DFT results

r2SCAN+SOC gives neutral H_{i} in hexagonal Au6CaZn6 (#191) (39-atom cell, from the pure elements) (remark: doubtful: it includes the strain energy of another functional's geometry) a defect formation enthalpy ΔH_f of 0.57 eV.
r²SCAN predicts that a neutral Mg vacancy in MgZn3O4 (I4/mmm) (40-atom cell, from the pure elements) has a defect formation enthalpy ΔH_f of 7.45 eV.
r²SCAN gives neutral v_{N} (site 5 of 6) in trigonal HfN6Ti4Zr (#156) (48-atom cell, from the pure elements) a defect formation enthalpy ΔH_f of 3.02 eV.
r2SCAN+rVV10 predicts that neutral v_{Ni} (5-fold site) in tetragonal AlCa2Ni3Si4 (#115) (30-atom cell, from the pure elements) (remark: doubtful: it includes the strain energy of another functional's geometry) has a defect formation enthalpy ΔH_f of 1.90 eV.
MACE-MPA-0 (machine-learned potential) predicts that neutral N_{i} in cubic NSc (32-atom cell, Sc-rich) has a defect formation enthalpy ΔH_f of 7.85 eV.
PBEsol gives neutral v_{Pu} in cubic PuRh3 (#221) (32-atom cell, Pu-rich) (remark: doubtful: the cells may be in different spin or electronic states, so their differences needn't come from the stated change) a defect formation enthalpy ΔH_f of -3.90 eV.
rev-vdW-DF2 gives neutral Al_{In} (site 2 of 2) in rhombohedral AlIn2O6Sc (#146) (40-atom cell, from the pure elements) (remark: doubtful: it includes the strain energy of another functional's geometry) a defect formation enthalpy ΔH_f of -3.43 eV.
PBEsol predicts that neutral He_{i} in cubic CoFe15 (#221) (32-atom cell, Fe-rich) has a defect formation enthalpy ΔH_f of 4.81 eV.
HSE06 predicts that neutral Va_{V} in α-BiO5PbV (32-atom cell, from the pure elements) has a defect formation enthalpy ΔH_f of 13.98 eV.
HSE06 predicts that neutral v_{O} (site 6 of 6) in triclinic MnO2Rb (#2) (24-atom cell, from the pure elements) (remark: not the ground state; doubtful: the run may have ended in a false, metastable or unconverged electronic or spin state) has a defect formation enthalpy ΔH_f of 4.22 eV.
SevenNet-l3i5 (machine-learned potential) gives neutral v_{Al} in tetragonal AgAl2LiSe4 (#121) (40-atom cell, from the pure elements) a defect formation enthalpy ΔH_f of 3.79 eV.
r2SCAN+D3(BJ) predicts that neutral Zn_{La} in rhombohedral LaPSZn (#166) (32-atom cell, from the pure elements) has a defect formation enthalpy ΔH_f of 4.87 eV.